Calculated properties

interstitial O near the a-HfO$_{2}$/a-In$_{2}$O$_{3}$ interface, 0.3 Å into the amorphous HfO2 from interface 2, bonded to 1 Hf + 2 O at charge +2, bonded to 3 Hf at charge -2 by HISS (remark: one site in one model; includes a wider rearrangement of the stack; not converged with the cell's size; its depth differs with its charge; the same calculation in HSE06 missed its lab check) -> effective U for charge state -1 -0.85 eV
a-In-Ga-O (In:Ga = 2:1) containing an O_i defect, at a site where it rests at charge 0 as a peroxide ion, with O bonded to Ga at 2.07 Å, In at 2.31 Å, In at 2.55 Å, and O bonded to In at 2.14 Å, In at 2.19 Å by HSE06 (relaxed in HSE06) (remark: a learned potential made the glass; not checked against measurements, and a related check on crystals missed; one site in one model) -> effective correlation energy U_eff -0.90 eV
O atom in an interstitial position near the boundary between monoclinic ZrO$_{2}$(001) and amorphous SiO$_{2}$, 2.4 Å into the monoclinic ZrO2 from interface 1, bonded to 1 O at charge +2, bonded to 1 Si + 1 Zr at charge -2 by TASK (remark: one site in one model; includes a wider rearrangement of the stack; the defect moves or rebonds away from this site; not converged with the cell's size; its depth differs with its charge; the same calculation in HSE06 missed its lab check) -> effective U for charge state +1 -3.79 eV
In_Si near the interface of an a-SiO$_{2}$ layer on a-InGaZnO$_{4}$ (model #2), 5.7 Å into the amorphous SiO2 from interface 1, at a site bonded to 4 O by HISS (remark: one site in one model; involves a charge at which the stack's own anions bond to each other; the same calculation in HSE06 missed its lab check) -> effective U for charge state 0 0.54 eV